DFT results

| formula | case | theory | remark | result |
|---|---|---|---|---|
| the gas-phase addition MoOCl3 + CH3OH → Mo(CH3O)(OH)Cl3 | - | r²SCAN-D4//ωB97X-D3(BJ) | not checked against measurements | activation enthalpy at 298 K (from separated reactants, doublet path) 42.3 kJ/mol |
| gas-phase reaction ZnCl(OiPr) → ZnHCl + Me2CO | - | ωB97M(2)//PBE0-D3(BJ) | not checked against measurements | activation enthalpy at 298 K (one step) 135.2 kJ/mol |
| the gas-phase reaction SiMe3(NEtMe) → SiHMe3 + MeN=CHMe | - | CCSD(T)//PBE0-D3(BJ) | not checked against measurements | activation enthalpy at 298 K (one step) 325.7 kJ/mol |
| the gas-phase reaction Ru(C2H5)Cp(CO)2 + cyclo[NHSiH2NHSiH2] → Ru(cyclo[NSiH2NHSiH2])Cp(CO)2 + C2H6 | second reactant: a molecular model of a silazane ring of two Si; surface modeled: silicon nitride | PBE0-D3(BJ)//ωB97X-D3(BJ) | not checked against measurements; a structure keeps a stray imaginary mode | activation enthalpy at 298 K (from separated reactants, singlet path) 202.2 kJ/mol |
| the gas-phase reaction ZrCp(OiPr)3 → ZrCp(OH)(OiPr)2 + propene | - | ωB97M(2)//PBE0-D3(BJ) | not checked against measurements | activation enthalpy at 298 K (one step) 263.4 kJ/mol |
| gas-phase reaction Si(CH3)2(N(CH3)2)2 + Si(OCH3)(OSiH3)3 → Si(CH3)2(N(CH3)2)(OSi(OSiH3)3) + N(CH3)3 | second reactant: a molecular model of a methoxy group; surface modeled: silica | PW6B95-D3(BJ)//ωB97X-D3(BJ) | not checked against measurements | activation enthalpy at 298 K (from separated reactants, singlet path) 253.1 kJ/mol |
| the gas-phase reaction Hf(CH3O)(MeCp)2(CH3) + SiH(NH2)3 → HfH(CH3O)(MeCp)2 + Si(CH3)(NH2)3 | second reactant: a molecular model of a hydride on nitride; surface modeled: silicon nitride | r²SCAN-D4//ωB97X-D3(BJ) | not checked against measurements | activation enthalpy at 298 K (from separated reactants, singlet path) 82.7 kJ/mol |
| bimolecular gas-phase abstraction step CH3 + PtCl2(CO)2 → CH3Cl + PtCl(CO)2 | - | r²SCAN-D4//ωB97X-D3(BJ) | the same calculation in ωB97M-V missed its lab check on activation energies; strong spin-orbit coupling is left out | activation enthalpy at 298 K (from separated reactants, doublet path) 48.2 kJ/mol |
| gas-phase reaction SiH3(NsBu2) + NH3 → SiH3(NH2) + HNsBu2 | - | ωB97M(2)//PBE0-D3(BJ) | not checked against measurements; the barrier from the reactants' complex may be much higher | activation enthalpy at 298 K (one step, from separated reactants) 120.2 kJ/mol |
| gas-phase reaction SiMe3(OMe) + HF → SiMe3F + MeOH | - | ωB97M(2)//PBE0-D3(BJ) | not checked against measurements; the barrier from the reactants' complex may be much higher | activation enthalpy at 298 K (one step, from separated reactants) 71.4 kJ/mol |
| gas-phase ligand exchange MoH2Cp2 + AlI3 → MoHCp2I + AlHI2 | - | PW6B95-D3(BJ)//ωB97X-D3(BJ) | not checked against measurements; the saddle lies below the separated products | activation enthalpy at 298 K (from separated reactants, singlet path) 3.1 kJ/mol |
| gas-phase reaction MoOF4 + cyclo[OSiH2OSiH2OSiH2] → MoO(OSiH2OSiH2OSiH2F)F3 | second reactant: a molecular model of a siloxane ring of three Si; surface modeled: silica | PW6B95-D3(BJ)//ωB97X-D3(BJ) (ωB97X-V for some structures) | not checked against measurements | activation enthalpy at 298 K (from separated reactants, singlet path) 17.0 kJ/mol |